Simulation summary

## GaMoGe in P3_212
r2SCAN meta-GGA results
incompressibility: 175 GPa

## Mo2ScZn3O8 in P-1
r2SCAN+U results
incompressibility: 167 GPa

## InPt2Se3 in P-3m1
r2SCAN meta-GGA results
incompressibility: 52 GPa

## Ca3ZnO4 in Cm
r2SCAN meta-GGA results
incompressibility: 88 GPa